{"compound": "Nb3Zn", "space_group": "Pm-3m", "method": "DFT-r2SCAN", "density of states within about 0.2 eV of the Fermi energy [states/eV per atom]": 1.256, "direction-averaged Drude plasma frequency [eV]": 6.412, "orientationally averaged ρλ figure of merit [10⁻¹⁶ Ω m²]": 6.008}
{"compound": "Ga3PAs2", "space_group": "I4/mmm", "system": "on the lattice of In3PAs2", "method": "DFT-HSE06", "density of states within about 0.2 eV of the Fermi energy [states/eV per atom]": 0.447}
{"compound": "SrGaB2O6", "space_group": "R-3", "system": "biaxial ε_∥ = +0.5%, (0001) plane", "method": "optB88-vdW", "density of states within about 0.2 eV of the Fermi energy [states/eV per atom]": 0.740}
{"compound": "Hf3Bi", "space_group": "Pm-3n", "system": "in the unit cell of Nb3Bi", "method": "DFT-PBEsol", "density of states within about 0.2 eV of the Fermi energy [states/eV per atom]": 1.093}
{"compound": "HfZrRe4", "space_group": "F-43m", "method": "DFT-PBEsol", "density of states within about 0.2 eV of the Fermi energy [states/eV per atom]": 1.084, "arithmetic mean of the Voigt and Reuss shear moduli [GPa]": 61.82, "Young's modulus (Voigt–Reuss–Hill average) [GPa]": 172.4, "elastic stiffness constant C11 [GPa]": 322.5, "elastic stiffness constant C12 [GPa]": 247.6, "elastic stiffness constant C44 [GPa]": 86.45}
{"compound": "RuCo2Ag", "space_group": "P3m1", "method": "DFT-r2SCAN", "density of states within about 0.2 eV of the Fermi energy [states/eV per atom]": 0.764, "avg. Fermi velocity v_F [10⁵ m/s]": 3.591, "spin polarization near E_F [%]": -26.69, "maximum local spin moment [μB]": 1.995}
{"compound": "ZrNb3", "space_group": "Fm-3m", "method": "DFT-r2SCAN", "density of states within about 0.2 eV of the Fermi energy [states/eV per atom]": 1.597, "avg. Fermi velocity v_F [10⁵ m/s]": 4.607, "direction-averaged Drude plasma frequency [eV]": 7.716, "orientationally averaged ρλ figure of merit [10⁻¹⁶ Ω m²]": 4.511}
{"compound": "MgZrZn", "space_group": "P4/nmm", "method": "DFT (LDA)", "density of states within about 0.2 eV of the Fermi energy [states/eV per atom]": 0.581}
{"compound": "Ag3Si", "space_group": "Pmm2", "method": "mBEEF", "density of states within about 0.2 eV of the Fermi energy [states/eV per atom]": 0.281, "avg. Fermi velocity v_F [10⁵ m/s]": 9.677}
{"compound": "HfRhNiSn", "space_group": "F-43m", "method": "DFT-PBEsol", "density of states within about 0.2 eV of the Fermi energy [states/eV per atom]": 0.673, "avg. Fermi velocity v_F [10⁵ m/s]": 3.436, "arithmetic mean of the Voigt and Reuss shear moduli [GPa]": 35.34, "Young's modulus (Voigt–Reuss–Hill average) [GPa]": 99.64, "elastic stiffness constant C11 [GPa]": 200.6, "elastic stiffness constant C12 [GPa]": 175.1}
{"compound": "LaZrSi3", "space_group": "P63/mmc", "method": "DFT (LDA)", "density of states within about 0.2 eV of the Fermi energy [states/eV per atom]": 0.246}
{"compound": "SrLaCu2Sb2", "space_group": "P-3m1", "method": "OFR2", "density of states within about 0.2 eV of the Fermi energy [states/eV per atom]": 0.362}
{"compound": "AlLa3Y2", "space_group": "P4/mmm", "method": "mBEEF", "density of states within about 0.2 eV of the Fermi energy [states/eV per atom]": 1.264}
{"compound": "Co5Al4Ge", "space_group": "P4/mmm", "system": "[001] axis strained uniaxially by +1%", "method": "DFT-r2SCAN", "density of states within about 0.2 eV of the Fermi energy [states/eV per atom]": 0.331, "spin polarization near E_F [%]": 31.63, "maximum local spin moment [μB]": 0.760, "strain energy E_s [meV per atom]": 0.855, "uniaxial stress (+ tensile, − compressive) [GPa]": 2.228}
{"compound": "Pd2Cu2Zn", "space_group": "I4/mmm", "method": "DFT-r2SCAN", "density of states within about 0.2 eV of the Fermi energy [states/eV per atom]": 0.237}
{"compound": "TaAu3", "space_group": "P4/mmm", "method": "DFT-PBEsol", "density of states within about 0.2 eV of the Fermi energy [states/eV per atom]": 0.529, "avg. Fermi velocity v_F [10⁵ m/s]": 6.672, "arithmetic mean of the Voigt and Reuss shear moduli [GPa]": 49.39, "Young's modulus (Voigt–Reuss–Hill average) [GPa]": 136.4, "elastic stiffness constant C11 [GPa]": 249.8, "elastic stiffness constant C12 [GPa]": 148.4}